Relaxed structures from a DFT study of these cases:
- N on O's site with added H near the interface of amorphous Al2O3 on ZnO(11-20)
- N on O's site near the interface of amorphous Al2O3 on ZnO(11-20)

They can include metastable forms and reference structures, such as a clean host or a free molecule. Learned potentials proposed many of the starting structures, and made any amorphous part.

A periodic cell (Al50HNO138Zn64), relaxed in r2SCAN:
254
Lattice="11.2082 0 0 0 10.4233 0 0 0 24.4161" pbc="T T T"
Zn 7.508 2.726 0.247
O 3.925 7.18 0.51
O 9.681 1.752 0.589
Zn 3.812 5.182 0.617
O 7.559 10.077 0.569
Zn 9.55 10.22 0.593
O 7.534 4.642 0.678
O 3.772 2.099 0.843
Zn 1.856 2.638 0.794
O 1.855 4.635 0.753
O 9.46 7.3 0.844
Zn 1.974 7.929 0.772
Zn 7.625 7.956 0.813
O 1.981 9.832 0.792
Zn 3.725 0.092 0.929
Zn 9.291 5.27 0.95
O 6.717 2.107 2.165
Zn 6.625 5.226 2.241
Zn 6.72 0.151 2.275
Zn 10.338 2.535 2.26
O 4.718 4.666 2.28
O 6.669 7.22 2.341
Zn 4.815 7.824 2.251
O 4.868 9.815 2.32
O 10.376 9.785 2.34
Zn 1.023 10.414 2.347
O 1.031 1.979 2.385
Zn 4.874 2.701 2.392
O 10.398 4.533 2.368
O 1.115 7.195 2.43
Zn 10.47 7.832 2.437
Zn 1.024 5.244 2.469
Zn 7.608 2.635 3.836
O 7.609 9.795 3.847
O 3.898 1.976 3.934
O 9.465 1.969 3.925
O 7.575 4.606 3.896
O 3.9 7.216 3.896
Zn 3.893 10.415 3.944
Zn 2.021 2.581 3.98
O 2.015 4.56 3.998
Zn 3.863 5.241 3.952
Zn 9.449 5.176 3.999
O 9.478 7.156 3.996
Zn 2.036 7.846 4.028
Zn 7.612 7.812 3.957
O 2.02 9.815 3.97
Zn 9.471 10.414 3.963
O 6.702 1.96 5.479
Zn 10.42 2.559 5.545
O 4.808 4.567 5.545
Zn 6.681 5.186 5.535
Zn 4.83 7.794 5.546
O 4.83 9.77 5.538
Zn 6.695 10.404 5.478
O 1.086 1.951 5.592
Zn 4.837 2.587 5.556
O 10.424 4.538 5.581
Zn 1.076 5.177 5.62
O 1.093 7.155 5.616
O 6.688 7.16 5.569
Zn 10.428 7.781 5.602
O 10.426 9.759 5.562
Zn 1.077 10.397 5.59
O 7.662 9.712 7.031
Zn 7.657 2.536 7.107
O 7.643 4.511 7.115
O 3.901 1.93 7.155
O 9.521 1.897 7.176
Zn 2.034 2.558 7.206
O 2.026 4.535 7.218
Zn 9.507 5.139 7.223
Zn 3.89 5.168 7.182
O 3.902 7.144 7.167
O 9.508 7.118 7.211
Zn 7.635 7.741 7.197
Zn 2.032 7.764 7.238
O 2.022 9.74 7.185
Zn 9.518 10.336 7.227
Zn 3.884 10.373 7.153
Zn 6.739 10.317 8.65
O 6.728 1.895 8.728
Zn 6.71 5.09 8.74
O 4.835 9.725 8.739
O 1.144 1.913 8.847
Zn 4.872 2.528 8.756
Zn 10.465 2.491 8.794
O 4.825 4.506 8.789
O 10.45 4.471 8.82
O 6.714 7.053 8.814
Zn 10.45 7.729 8.824
Zn 4.874 7.752 8.776
O 10.466 9.704 8.841
Zn 1.105 10.354 8.817
Zn 1.099 5.117 8.857
O 1.119 7.101 8.867
N 7.696 9.645 10.207
Zn 7.701 2.407 10.348
O 7.652 4.402 10.308
O 9.588 1.826 10.432
O 3.987 1.907 10.393
Zn 2.116 2.521 10.45
Zn 3.912 5.122 10.408
O 9.533 7.005 10.408
O 3.954 7.103 10.408
Zn 2.085 7.733 10.447
Zn 7.666 7.721 10.432
O 2.057 9.698 10.396
Zn 3.926 10.343 10.367
O 2.042 4.512 10.474
Zn 9.521 5.02 10.477
Zn 9.514 10.237 10.541
H 7.038 10.094 10.836
Zn 10.622 2.357 11.991
Zn 6.807 5.059 11.961
Zn 10.446 7.595 12.036
Zn 4.872 7.721 12.036
O 4.853 9.715 11.997
O 1.298 1.784 12.118
O 6.781 1.791 12.087
Zn 4.881 2.478 12.051
O 10.528 4.333 12.076
O 4.9 4.496 12.063
Zn 1.168 10.228 12.104
Zn 1.153 5.081 12.191
O 1.206 7.131 12.216
O 10.514 9.576 12.211
O 6.713 7.027 12.251
Zn 6.597 10.271 12.655
O 8.019 4.139 13.119
O 9.243 6.505 13.215
O 8.078 9.222 13.202
O 2.587 9.397 13.227
O 9.31 1.524 13.422
O 3.709 1.621 13.38
Al 7.779 2.464 13.431
O 2.472 4.181 13.37
O 3.746 6.776 13.399
Al 9.676 4.816 13.646
Al 4.019 5.019 13.567
Al 7.849 7.514 13.575
Al 2.262 7.726 13.568
Al 4.027 10.331 13.6
Al 2.154 2.422 13.689
Al 9.605 9.925 13.904
O 0.571 2.874 14.358
O 0.208 5.531 14.362
O 5.56 10.089 14.438
O 11.11 0.26 14.619
Al 10.398 1.944 14.85
O 6.813 2.032 14.836
O 4.915 4.235 14.855
O 9.934 8.344 14.861
O 9.513 3.7 15.084
O 1.358 8.09 15.099
Al 11.126 7.059 15.156
Al 1.271 4.338 15.321
O 7.499 7.324 15.331
Al 6.806 0.332 15.456
O 8.55 10.403 15.527
O 2.504 0.316 15.676
O 2.719 5.542 15.724
Al 1.016 9.841 15.696
O 2.503 2.98 15.797
Al 6.161 3.249 15.955
Al 3.772 4.151 16.259
O 6.873 4.873 16.263
O 4.956 7.738 16.326
Al 8.954 7.794 16.281
Al 6.279 6.535 16.434
O 10.143 1.823 16.616
O 10.279 6.643 16.647
Al 3.166 1.506 16.843
Al 9.954 3.577 16.796
O 4.661 2.682 16.917
O 0.351 4.361 16.898
Al 3.418 6.746 16.98
O 6.32 0.099 17.104
Al 9.464 0.189 17.096
O 11.113 9.741 17.21
O 7.281 2.765 17.364
O 4.554 5.387 17.46
O 1.713 6.833 17.741
O 8.705 8.806 17.682
Al 5.009 9.123 17.652
O 3.921 0.068 17.861
Al 7.423 4.597 17.93
Al 0.166 5.919 17.995
O 7.189 6.604 18.005
O 9.191 4.451 18.164
Al 7.028 1.288 18.256
O 2.133 1.612 18.409
O 3.874 7.884 18.423
O 8.675 0.746 18.627
O 2.774 4.173 18.857
Al 7.583 8.105 18.88
Al 11.103 9.042 18.866
Al 4.497 4.521 19.04
Al 1.315 3.067 19.089
O 10.673 7.32 19.133
Al 2.816 0.167 19.202
O 6.254 4.191 19.241
Al 2.352 7.67 19.161
O 6.13 9.11 19.156
O 1.629 9.263 19.319
O 10.857 2.404 19.372
O 0.388 4.769 19.427
Al 9.962 3.965 19.761
O 6.277 1.495 19.931
Al 9.678 1.276 20.094
O 10.382 9.961 20.198
O 8.631 2.791 20.313
Al 6.959 3.155 20.535
O 2.171 6.659 20.5
O 8.145 7.744 20.502
Al 5.713 10.274 20.453
Al 2.3 4.822 20.667
Al 9.788 6.972 20.654
O 3.907 10.327 20.66
O 4.173 4.753 20.783
O 1.77 3.045 20.861
O 9.461 5.243 20.922
O 6.86 4.403 21.816
O 11.023 7.643 21.775
O 6.638 9.668 21.834
O 1.37 0.183 22.031
O 10.13 1.189 21.975
Al 10.871 9.941 21.963
Al 5.265 5.101 22.107
O 5.441 6.862 22.139
Al 7.09 7.8 22.118
Al 1.637 1.99 22.206
Al 1.591 7.103 22.156
Al 3.124 10.13 22.342
O 1.807 5.277 22.364
Al 8.631 4.956 22.526
O 2.916 8.289 22.537
O 3.287 1.595 22.725
O 8.465 6.808 22.791
O 8.762 3.303 23.107
Al 10.106 2.282 23.374
Al 4.564 7.94 23.406
O 10.161 9.234 23.446
O 0.661 2.801 23.492
O 4.607 4.189 23.502
O 6.111 1.592 23.615
O 10.28 5.327 23.603
Al 10.215 7.373 23.561
O 4.505 9.827 23.568
Al 6.35 10.181 23.598
Al 4.542 2.413 23.67
Al 0.824 5.075 23.773
O 6.375 8.264 23.807
O 0.862 6.99 23.921

A periodic cell (Al50HNO138Zn64, charge +1, net moment 1 μB), relaxed in r2SCAN:
254
Lattice="11.2082 0 0 0 10.4233 0 0 0 24.4161" pbc="T T T"
Zn 7.514 2.669 0.285
O 3.92 7.183 0.519
O 9.645 1.765 0.597
Zn 3.809 5.184 0.612
O 7.546 10.074 0.595
Zn 9.539 10.223 0.591
Zn 1.85 2.641 0.802
O 1.853 4.639 0.763
O 7.558 4.569 0.798
O 9.451 7.291 0.847
Zn 1.967 7.93 0.767
Zn 7.621 7.956 0.814
O 1.979 9.828 0.835
Zn 3.724 0.097 0.925
O 3.767 2.104 0.852
Zn 9.305 5.263 0.932
O 6.7 2.096 2.209
Zn 4.801 7.832 2.249
Zn 6.707 0.14 2.304
Zn 10.326 2.548 2.265
O 4.713 4.675 2.29
Zn 6.607 5.243 2.288
O 4.853 9.82 2.337
Zn 1.008 0.001 2.368
O 1.017 1.989 2.397
Zn 4.86 2.706 2.401
O 10.393 4.545 2.38
O 1.105 7.208 2.438
O 6.662 7.227 2.357
Zn 10.46 7.84 2.434
O 10.359 9.798 2.35
Zn 1.021 5.256 2.469
O 9.456 1.991 3.94
Zn 7.596 2.645 3.861
O 7.568 4.623 3.923
O 3.891 7.233 3.906
O 7.591 9.816 3.905
Zn 3.883 0.01 3.952
Zn 9.457 0.014 3.969
O 3.884 1.994 3.951
Zn 2.006 2.598 3.989
O 2.005 4.578 4.009
Zn 9.448 5.195 4.002
Zn 3.849 5.257 3.956
O 9.469 7.176 4.004
Zn 7.607 7.835 3.968
Zn 2.025 7.862 4.03
O 2.008 9.833 3.994
Zn 6.693 0.002 5.548
O 6.696 1.984 5.511
Zn 4.818 7.824 5.548
O 1.074 1.975 5.608
Zn 4.829 2.614 5.564
Zn 10.412 2.593 5.556
O 4.806 4.595 5.55
O 10.413 4.571 5.593
Zn 1.068 5.202 5.628
Zn 6.672 5.225 5.555
O 1.081 7.182 5.625
O 6.683 7.2 5.592
Zn 10.415 7.805 5.61
O 4.823 9.799 5.554
O 10.399 9.787 5.583
Zn 1.054 10.422 5.602
Zn 7.654 2.581 7.124
O 7.637 4.557 7.128
O 9.515 1.939 7.193
O 3.897 1.96 7.165
Zn 2.027 2.584 7.222
O 2.023 4.56 7.222
Zn 3.88 5.201 7.183
Zn 9.504 5.183 7.238
O 3.897 7.176 7.17
O 9.491 7.165 7.227
Zn 2.024 7.789 7.245
Zn 7.617 7.793 7.218
O 2.003 9.767 7.197
O 7.614 9.78 7.166
Zn 3.859 10.406 7.151
Zn 9.497 10.385 7.235
O 4.798 9.746 8.742
Zn 6.61 0.02 8.785
O 6.722 1.973 8.755
Zn 10.479 2.527 8.805
Zn 4.848 2.589 8.769
O 10.455 4.502 8.818
O 4.824 4.559 8.789
Zn 6.703 5.142 8.753
O 6.71 7.111 8.846
Zn 4.854 7.768 8.792
Zn 10.463 7.75 8.839
Zn 1.094 10.381 8.835
O 1.149 1.936 8.865
Zn 1.108 5.138 8.874
O 1.122 7.124 8.871
O 10.441 9.739 8.862
H 8.289 9.357 9.34
N 7.788 9.611 10.199
O 7.671 4.483 10.307
O 3.983 1.923 10.383
Zn 7.742 2.507 10.352
Zn 3.908 5.14 10.43
O 9.559 7.029 10.42
O 3.949 7.12 10.416
O 2.032 9.705 10.401
Zn 3.876 10.366 10.37
O 9.615 1.861 10.452
Zn 2.113 2.539 10.498
O 2.041 4.529 10.484
Zn 9.555 5.047 10.496
Zn 7.66 7.626 10.521
Zn 2.077 7.739 10.474
Zn 9.645 10.315 10.647
O 4.974 9.729 11.88
O 6.816 1.787 11.996
Zn 10.672 2.377 12.044
Zn 4.906 2.467 12.05
Zn 6.812 5.052 12.001
Zn 6.873 10.184 11.965
O 10.537 4.343 12.079
O 4.913 4.488 12.051
Zn 10.462 7.582 12.078
Zn 4.869 7.737 12.055
O 1.332 1.767 12.151
Zn 1.167 5.085 12.233
O 6.713 7.032 12.25
O 1.224 7.143 12.236
O 10.559 9.569 12.229
Zn 1.226 10.226 12.174
O 8.022 4.089 13.106
O 8.086 9.242 13.143
O 9.205 6.486 13.188
O 2.714 9.38 13.182
O 9.317 1.51 13.408
O 3.762 1.588 13.368
Al 7.763 2.406 13.402
O 2.487 4.153 13.366
O 3.765 6.757 13.388
Al 4.196 10.304 13.481
Al 9.658 4.808 13.646
Al 4.025 5.001 13.56
Al 7.849 7.548 13.583
Al 2.306 7.74 13.583
Al 2.209 2.384 13.781
Al 9.593 9.924 13.913
O 0.573 2.865 14.347
O 0.209 5.538 14.349
O 5.557 9.933 14.445
O 11.1 0.25 14.615
Al 10.397 1.938 14.847
O 6.786 1.983 14.797
O 4.925 4.213 14.836
O 9.927 8.317 14.83
O 9.518 3.699 15.081
O 1.366 8.119 15.082
Al 11.149 7.065 15.155
Al 1.271 4.339 15.306
O 7.507 7.324 15.329
Al 6.787 0.252 15.374
O 8.551 10.372 15.506
O 2.429 0.373 15.704
O 2.521 2.979 15.749
O 2.724 5.542 15.708
Al 0.993 9.854 15.718
Al 6.166 3.214 15.93
Al 3.785 4.152 16.24
O 6.866 4.856 16.244
O 4.957 7.708 16.322
Al 8.963 7.788 16.278
Al 6.289 6.523 16.422
O 10.13 1.812 16.609
O 10.297 6.647 16.642
Al 3.169 1.504 16.85
Al 9.958 3.568 16.79
O 4.655 2.681 16.914
O 0.357 4.354 16.886
Al 3.429 6.742 16.978
O 6.327 0.072 17.059
Al 9.441 0.179 17.087
O 11.09 9.734 17.212
O 7.275 2.746 17.343
O 4.544 5.37 17.458
Al 5.017 9.124 17.616
O 1.72 6.826 17.732
O 8.7 8.795 17.68
O 3.928 0.068 17.85
Al 7.415 4.577 17.909
Al 0.178 5.913 17.985
O 7.192 6.585 17.997
Al 7.011 1.262 18.22
O 9.182 4.434 18.153
O 2.143 1.617 18.423
O 3.873 7.893 18.413
O 8.663 0.741 18.623
O 2.763 4.171 18.872
Al 7.576 8.089 18.873
Al 11.1 9.049 18.869
Al 4.491 4.503 19.031
Al 1.311 3.062 19.1
O 10.682 7.324 19.126
O 6.132 9.107 19.142
Al 2.823 0.16 19.192
O 6.249 4.177 19.227
Al 2.353 7.669 19.151
O 1.627 9.263 19.316
O 10.852 2.396 19.371
O 0.377 4.766 19.416
Al 9.957 3.959 19.747
O 6.273 1.483 19.912
Al 9.666 1.272 20.085
O 10.377 9.963 20.209
O 8.63 2.79 20.328
Al 5.712 10.264 20.439
Al 6.949 3.139 20.51
O 2.167 6.661 20.497
O 8.142 7.734 20.504
Al 9.794 6.971 20.632
Al 2.305 4.822 20.667
O 3.905 10.323 20.659
O 4.175 4.742 20.782
O 1.753 3.053 20.876
O 9.46 5.244 20.907
O 6.858 4.393 21.802
O 11.009 7.624 21.783
O 6.625 9.661 21.837
O 10.114 1.198 21.989
Al 10.86 9.956 21.972
O 1.363 0.186 22.05
Al 5.264 5.096 22.1
O 5.436 6.857 22.148
Al 1.587 7.103 22.15
Al 7.083 7.794 22.114
Al 1.634 1.993 22.215
Al 3.123 10.131 22.334
O 1.819 5.281 22.372
Al 8.617 4.955 22.48
O 2.909 8.29 22.545
O 3.287 1.598 22.732
O 8.438 6.785 22.809
O 8.745 3.326 23.137
Al 10.097 2.295 23.379
Al 4.556 7.937 23.407
O 0.654 2.799 23.51
O 4.621 4.191 23.512
O 10.15 9.231 23.451
O 6.112 1.585 23.644
O 10.283 5.322 23.604
Al 10.209 7.367 23.554
O 4.496 9.827 23.577
Al 6.343 10.173 23.604
Al 4.543 2.414 23.676
Al 0.829 5.078 23.774
O 6.369 8.263 23.814
O 0.856 6.991 23.927

A periodic cell (Al50HNO138Zn64, charge +2), relaxed in r2SCAN:
254
Lattice="11.2082 0 0 0 10.4233 0 0 0 24.4161" pbc="T T T"
Zn 7.504 2.677 0.281
O 3.916 7.181 0.525
O 9.648 1.766 0.6
Zn 3.808 5.181 0.609
O 7.546 10.069 0.6
Zn 9.536 10.225 0.588
Zn 1.852 2.639 0.805
O 1.852 4.634 0.766
O 7.555 4.573 0.79
Zn 1.961 7.917 0.757
Zn 7.62 7.948 0.807
Zn 3.729 0.094 0.92
O 3.766 2.099 0.857
Zn 9.304 5.26 0.934
O 9.45 7.286 0.852
O 1.988 9.81 0.87
O 6.699 2.096 2.215
Zn 4.8 7.83 2.244
Zn 6.707 0.14 2.3
Zn 10.325 2.55 2.265
O 4.713 4.675 2.292
Zn 6.609 5.239 2.284
O 4.853 9.819 2.342
Zn 1.003 0.003 2.379
O 1.016 1.987 2.402
Zn 4.859 2.706 2.4
O 10.392 4.545 2.387
O 1.102 7.209 2.441
O 6.661 7.223 2.359
Zn 10.457 7.84 2.431
O 10.358 9.799 2.355
Zn 1.021 5.255 2.463
O 9.456 1.994 3.943
Zn 7.597 2.651 3.861
O 7.567 4.628 3.929
O 3.891 7.237 3.908
O 7.59 9.819 3.907
Zn 3.886 0.013 3.951
Zn 9.454 0.018 3.968
O 3.885 1.997 3.956
Zn 2.007 2.603 3.988
O 2.006 4.583 4.01
Zn 9.447 5.199 4.002
Zn 3.851 5.26 3.953
O 9.468 7.182 4.007
Zn 7.606 7.837 3.963
Zn 2.026 7.864 4.026
O 2.01 9.835 4.001
Zn 6.694 0.009 5.547
O 6.697 1.99 5.514
Zn 4.819 7.829 5.545
Zn 1.054 0.005 5.605
O 1.075 1.98 5.609
Zn 4.831 2.621 5.564
Zn 10.414 2.599 5.554
O 4.806 4.602 5.552
O 10.415 4.578 5.595
Zn 1.07 5.208 5.626
Zn 6.673 5.231 5.556
O 1.083 7.189 5.624
O 6.683 7.207 5.592
Zn 10.416 7.811 5.609
O 4.824 9.805 5.557
O 10.401 9.793 5.583
Zn 7.656 2.59 7.126
O 7.638 4.566 7.13
O 9.515 1.946 7.192
O 3.9 1.966 7.167
Zn 2.029 2.591 7.222
O 2.026 4.567 7.219
Zn 3.883 5.208 7.184
Zn 9.505 5.188 7.239
O 3.899 7.185 7.17
O 9.492 7.172 7.225
Zn 2.026 7.794 7.244
Zn 7.618 7.799 7.217
O 2.007 9.774 7.197
O 7.614 9.787 7.165
Zn 3.863 10.414 7.154
Zn 9.497 10.392 7.235
O 4.806 9.754 8.742
Zn 6.615 0.03 8.788
O 6.725 1.981 8.755
Zn 10.48 2.532 8.806
Zn 4.851 2.597 8.772
O 10.458 4.507 8.816
O 4.828 4.566 8.786
Zn 6.707 5.151 8.757
O 6.713 7.12 8.844
Zn 4.856 7.774 8.794
Zn 10.465 7.753 8.839
Zn 1.095 10.386 8.837
O 1.151 1.94 8.861
Zn 1.11 5.144 8.874
O 1.124 7.13 8.866
O 10.444 9.743 8.858
H 8.287 9.344 9.336
N 7.793 9.616 10.194
O 7.674 4.486 10.305
O 3.985 1.928 10.38
O 9.617 1.863 10.448
Zn 7.744 2.511 10.358
Zn 3.912 5.144 10.433
O 9.559 7.034 10.415
O 3.951 7.124 10.411
O 2.036 9.709 10.397
Zn 3.877 10.372 10.371
Zn 2.116 2.545 10.496
O 2.045 4.533 10.477
Zn 9.557 5.052 10.499
Zn 7.662 7.63 10.529
Zn 2.079 7.743 10.477
Zn 9.645 10.318 10.647
O 4.971 9.728 11.873
O 6.82 1.786 11.994
Zn 10.671 2.379 12.046
O 4.918 4.489 12.047
Zn 6.816 5.053 12.006
Zn 6.868 10.182 11.98
O 1.333 1.77 12.142
Zn 4.91 2.469 12.053
O 10.542 4.344 12.074
Zn 10.463 7.583 12.08
Zn 4.87 7.736 12.057
Zn 1.168 5.09 12.232
O 6.715 7.034 12.246
O 1.226 7.145 12.231
O 10.563 9.57 12.222
Zn 1.227 10.228 12.178
O 8.029 4.086 13.1
O 8.095 9.238 13.134
O 9.206 6.483 13.18
O 2.714 9.38 13.179
O 9.323 1.508 13.405
O 3.761 1.585 13.362
Al 7.769 2.404 13.402
O 2.492 4.154 13.352
O 3.766 6.758 13.385
Al 4.195 10.303 13.479
Al 9.663 4.809 13.645
Al 4.027 5.003 13.558
Al 7.853 7.548 13.583
Al 2.306 7.74 13.583
Al 2.213 2.392 13.768
Al 9.597 9.922 13.914
O 0.577 2.865 14.343
O 0.208 5.536 14.345
O 5.57 9.932 14.426
O 11.109 0.248 14.612
Al 10.401 1.934 14.848
O 6.789 1.981 14.794
O 4.923 4.209 14.832
O 9.928 8.313 14.827
O 9.522 3.695 15.078
O 1.367 8.115 15.082
Al 11.149 7.062 15.158
Al 1.268 4.34 15.308
O 7.507 7.324 15.326
Al 6.79 0.25 15.371
O 8.554 10.371 15.501
O 2.437 0.354 15.716
O 2.521 2.967 15.739
O 2.72 5.535 15.704
Al 0.991 9.845 15.724
Al 6.165 3.214 15.924
Al 3.784 4.149 16.237
O 6.866 4.853 16.241
O 4.955 7.706 16.319
Al 8.962 7.784 16.28
Al 6.289 6.522 16.418
O 10.129 1.809 16.608
O 10.296 6.642 16.642
Al 9.957 3.565 16.791
Al 3.171 1.498 16.855
O 4.651 2.674 16.904
O 0.356 4.351 16.885
Al 3.428 6.739 16.978
O 6.324 0.066 17.053
Al 9.439 0.175 17.088
O 11.088 9.73 17.213
O 7.262 2.742 17.344
O 4.542 5.365 17.454
Al 5.017 9.118 17.617
O 1.72 6.823 17.73
O 8.698 8.796 17.679
O 3.93 0.065 17.853
Al 7.411 4.581 17.909
Al 0.178 5.912 17.987
O 7.193 6.584 17.993
Al 7.003 1.254 18.22
O 9.177 4.426 18.154
O 2.143 1.614 18.421
O 3.873 7.888 18.413
O 8.66 0.742 18.621
O 2.761 4.169 18.87
Al 7.575 8.087 18.874
Al 11.099 9.046 18.872
Al 4.488 4.506 19.034
Al 1.309 3.058 19.1
O 10.681 7.321 19.127
O 6.133 9.107 19.142
Al 2.821 0.157 19.194
O 6.246 4.177 19.226
Al 2.353 7.666 19.152
O 1.626 9.261 19.317
O 10.849 2.393 19.371
O 0.375 4.763 19.416
Al 9.956 3.956 19.748
O 6.27 1.48 19.911
Al 9.665 1.269 20.087
O 10.374 9.96 20.212
O 8.629 2.786 20.336
Al 5.71 10.261 20.44
Al 6.945 3.136 20.508
O 2.164 6.658 20.498
O 8.14 7.729 20.506
Al 9.793 6.967 20.632
Al 2.302 4.819 20.665
O 3.903 10.319 20.661
O 4.171 4.741 20.783
O 1.751 3.049 20.875
O 9.458 5.24 20.91
O 6.854 4.389 21.802
O 11.006 7.619 21.788
O 6.621 9.658 21.84
O 10.116 1.196 21.994
Al 10.859 9.953 21.975
O 1.361 0.184 22.06
Al 5.26 5.094 22.101
Al 7.08 7.791 22.113
Al 1.631 1.992 22.216
O 5.433 6.854 22.151
Al 1.583 7.095 22.151
Al 3.12 10.127 22.331
O 1.817 5.276 22.372
Al 8.607 4.954 22.48
O 2.901 8.287 22.556
O 3.282 1.595 22.738
O 8.435 6.784 22.815
O 8.735 3.318 23.136
Al 10.097 2.294 23.38
Al 4.553 7.933 23.408
O 0.653 2.811 23.511
O 4.62 4.188 23.516
O 10.154 9.228 23.458
O 10.276 5.308 23.608
Al 10.205 7.362 23.553
O 4.492 9.824 23.581
Al 6.341 10.169 23.604
O 6.109 1.581 23.655
Al 4.54 2.412 23.677
Al 0.824 5.052 23.768
O 6.364 8.262 23.819
O 0.848 6.976 23.933
